## CoNbO4 [C2/m], (100) surface, 11.5 Å slab
GGA-PBEsol results
work function: 6.83 eV

## NbAs [I4_1md], (110) surface, 4.9 Å slab
PET-OMat-S (machine-learned potential) results
surface energy σ: 1.49 J/m²

## α-CsCl, (110) surface, 14.1 Å slab
RPBE results
electron affinity (EA): 0.79 eV

## Sr2LaIn [Fm-3m]
GGA-PBE results
density of states within about 0.4 eV of the Fermi energy: 1.567 states/eV per atom
elastic constant C11: 12.00 GPa
elastic constant C12: 25.03 GPa
elastic constant C44: 18.80 GPa
highest zone-center phonon frequency of the computed cell: 99.59 1/cm

## NbV3O8 [C2/m]
WC results
density of states within about 0.4 eV of the Fermi energy: 0.496 states/eV per atom
spin polarization near the Fermi level: 89.29 %
max. atomic spin moment ms: 1.268 μ_B

## CsI [Fm-3m], (110) surface, 5.4 Å film
GGA-PBEsol results
surface energy σ: 0.13 J/m²

## YIn2GaN4 [Cm], (010) surface, 7.1 Å slab
r²SCAN results
average distance from each atom to its closest neighbor: 2.012 Å
slab thickness between the outermost nuclei: 5.831 Å
shortest interatomic contact: 1.850 Å

## Bi2BrI5 [Cm]
r2SCAN+D4 results
electron effective mass m*: 0.42 m0

## double perovskite Ba2CaMoO6, (110) surface, 9.0 Å slab
r²SCAN results
remark: doubtful: it includes the strain energy of another functional's geometry
surface energy σ: 1.05 J/m²

## Li4CdP2 [R-3m], (11-20) surface, 10.9 Å film
BLYP results
electron affinity (EA): 2.71 eV

## NaC [I4_1/acd], point defect Sr_Na, doped with 12.5% strontium
GGA-PBEsol results
lattice parameter along the a axis: 6.748 Å
c-axis lattice parameter: 12.78 Å
average bond length at the dopant site (6 nearest neighbors): 2.704 Å
ΔV_atom/V_atom: 3.151 %

## α-ThSi2-type LaSi2 [I4_1/amd], point defect Sr_La, 1 out of 10
GGA-PBEsol results
density of states within about 0.4 eV of the Fermi energy: 0.475 states/eV per atom